- In2Ga3As4Sb (I-4m2), neutral As-on-In antisite, 30-atom cell, from the pure elements: DFT-r2SCAN formation energy 1.67 eV
- tin antimonide SnSb3 (Pmm2), neutral Sn vacancy (V_Sn), Sn-rich limit, 32-atom supercell: PET-OMAD-S (machine-learned potential) formation energy 1.33 eV
- lithium scandium manganese selenide Li2ScMnSe4 (P2/m), neutral Sc vacancy (V_Sc), relative to the pure elements, supercell of 32 atoms: r2SCAN+rVV10 (remark: doubtful: it includes the strain energy of another functional's geometry) formation energy 7.27 eV
- Ca2Zn3Ga4Sn intermetallic (P-4m2), neutral antisite Sn on the Ca sublattice (Sn_Ca), relative to the pure elements, supercell of 30 atoms: DFT-HSE06 (remark: doubtful: it includes the strain energy of another functional's geometry) formation energy 2.44 eV
- ordered CuIn0.75Al0.25O2 (C2/m), neutral interstitial O (O_i), relative to the pure elements, supercell of 32 atoms: DFT-HSE06 (remark: doubtful: it includes the strain energy of another functional's geometry) formation energy 0.04 eV
- ZrTi3C2S2 (P3m1), neutral Ti vacancy (site 3 of 3), 32-atom cell, from the pure elements: PET-OMat-S (machine-learned potential) formation energy 4.42 eV
- ZrCo4P2 (P42/mnm), neutral P vacancy, 28-atom cell, from the pure elements: DFT-r2SCAN (remark: doubtful: it includes the strain energy of another functional's geometry) formation energy 3.47 eV
- CoLaPoO6 (P312), neutral interstitial La (La_i), relative to the pure elements, supercell of 27 atoms: DFT-r2SCAN (remark: doubtful) formation energy -3.07 eV
- tantalum niobium nitride TaNb7N5 (Amm2), neutral Nb vacancy (V_Nb) (site 2 of 4), relative to the pure elements, supercell of 26 atoms: DFT-PBEsol formation energy 2.44 eV
- Zn3Mg3S5Se (Cm), neutral antisite Zn on the Mg sublattice (Zn_Mg) (next to 4 S), relative to the pure elements, supercell of 36 atoms: DFT-HSE06 formation energy 1.24 eV
- scandium palladium silver oxide Sc3PdAg3O8 (C2/m), neutral Ag vacancy (V_Ag) (site 2 of 2), relative to the pure elements, supercell of 30 atoms: DFT-PBEsol formation energy 1.23 eV
- AuGaTe2 (P1), neutral Te vacancy (site 4 of 4), 32-atom cell, from the pure elements: N12 (remark: doubtful: it includes the strain energy of another functional's geometry) formation energy 1.10 eV
- Co6AgCu intermetallic (C2/m), neutral Ag vacancy (V_Ag), relative to the pure elements, supercell of 32 atoms: BEEF-vdW (remark: doubtful: it includes the strain energy of another functional's geometry) formation energy -0.13 eV
- LaCu5 (F-43m), neutral Cu vacancy (16-fold site), 24-atom cell, La-rich: DFT-PBEsol formation energy 0.82 eV
- TiTaCo3Cu intermetallic (R3m), neutral antisite Ti on the Ta sublattice (Ti_Ta), relative to the pure elements, supercell of 24 atoms: DFT-r2SCAN formation energy -0.22 eV
- Ca2LaFeO6 (R-3), neutral H interstitial, 40-atom cell, from the pure elements: DFT-PBEsol (remark: not the ground state) formation energy -0.84 eV